Calculated properties

quartz (SiO2) (P3_221), complex of boron replacing silicon and interstitial copper, charge -1, spin 1/2, about C2 symmetry, nucleus: O with 2 Si at 1.60 to 1.71 Å, 2.57 Å from the atom with the most spin, mean of 2 alike by HSE06 hybrid DFT (remark: this charge is never the stable one) -> isotropic hyperfine interaction with the oxygen-17 nucleus -117 MHz, anisotropic part b of the ¹⁷O hyperfine interaction (A∥ = a_iso + 2b) -24.1 MHz, ¹⁷O nuclear quadrupole coupling e²Qq/h -4.54 MHz, electric field gradient asymmetry parameter 0.48, spin density integrated over the atom's Voronoi cell 0.152 electrons, s-orbital spin population in the atom's PAW sphere 0.013 electrons